compound  space group  system  theory  remark  surface energy σ [J m⁻²]
(010) Mg2CdSe3 surface  Cc  slab thickness = 6.3 Å  PET-OMAD-S+D3(BJ) (machine-learned potential)  -  0.66
(10-10) Y3NiIn3Sn2 surface  P-62m  slab thickness = 13.0 Å  vdW-DF2  doubtful: it includes the strain energy of another functional's geometry  0.52
(110) GaGe2Sb surface  I-42d  slab thickness = 4.2 Å  PET-OMat-S (machine-learned potential)  -  0.59
(110) Ti3RhZn2 surface  P4mm  slab thickness = 4.4 Å  HSE  doubtful: it includes the strain energy of another functional's geometry  1.84
(100) RbLi2F3 surface  I4/mmm  slab thickness = 3.9 Å  PET-MAD-S 1.6 (machine-learned potential)  -  0.49
(010) K2PbSeTe surface  P21/m  slab thickness = 13.5 Å  r2SCAN+rVV10+SOC  doubtful: it includes the strain energy of another functional's geometry  0.30
(110) CaAuGa surface  C2/m  slab thickness = 7.8 Å  r2SCAN+SOC  doubtful: it includes the strain energy of another functional's geometry  1.23
(001) wolframite-type magnesium molybdate surface  -  slab thickness = 7.3 Å  TM  doubtful: it includes the strain energy of another functional's geometry  1.26
(100) dicopper tin trisulfide surface  Cmc21  slab thickness = 17.0 Å  r²SCAN  -  0.29
(010) PdAuBi4 surface  P21/c  slab thickness = 6.8 Å  GGA-PBEsol  -  0.58
(100) magnesium telluride surface  P42/mnm  slab thickness = 3.9 Å  r²SCAN  -  0.26
(11-20) La2LuScO6 surface  P3m1  slab thickness = 5.6 Å  r2SCAN+rVV10  -  1.36